Calculated properties

Within MACE-MPA-0 (machine-learned potential), L10 AuAg in P4/mmm is found to have a bulk modulus of 103 GPa.

Ge5SnN8 in Pm, No. 6 was studied in PET-OMAD-S (machine-learned potential), where its bulk modulus equals 130 GPa.

TiW2CN2 in Amm2 was studied in PET-OMat-S (machine-learned potential), where its bulk modulus equals 319 GPa.

Within PET-OMat-S (machine-learned potential), Hf2NiCu in Amm2, No. 38 is found to have a bulk modulus of 136 GPa.

In3GaAs2Bi2 in P-4m2 was studied in PBEsol+D3, where its bulk modulus equals 48 GPa.

Within r²SCAN, α-CsPbI3 in Pm-3m, No. 221 is found to have a bulk modulus of 17 GPa. As measured, CsPbI3 (orthorhombic Pnma) has a bulk modulus of 27.7 GPa (298 K, synchrotron XRD).

Within PBEsol, AlGaPSb in Pm is found to have a bulk modulus of 66 GPa.

HgZnSe2 in P3m1, No. 156 was studied in Stillinger-Weber (force field), where its bulk modulus equals 59 GPa.

Within MACE-MPA-0 (machine-learned potential), TaMoN2 in P63/mmc is found to have a bulk modulus of 423 GPa.

TiN was studied in r²SCAN, where its bulk modulus equals 296 GPa. Experimentally, it has a bulk modulus of 325 GPa (cubic).

V2IrNiSi2 in R3m, No. 160 was studied in PET-OMat-S (machine-learned potential), where its bulk modulus equals 160 GPa.

Within r²SCAN, Y2ScInN4 in P2/m, No. 10 is found to have a bulk modulus of 180 GPa.

RuAl2 in I4/mmm, No. 139 was studied in PET-OMat-S (machine-learned potential), where its bulk modulus equals 167 GPa.

Within PET-MAD-S 1.6 (machine-learned potential), Mg2Hg3STe4 in Cm is found to have a bulk modulus of 40 GPa.

Within MACE-MPA-0 (machine-learned potential), Zn2Hg2S3Se in R3m, No. 160 is found to have a bulk modulus of 54 GPa.

SiSn in P3m1, No. 156 was studied in PBEsol, where its bulk modulus equals 62 GPa.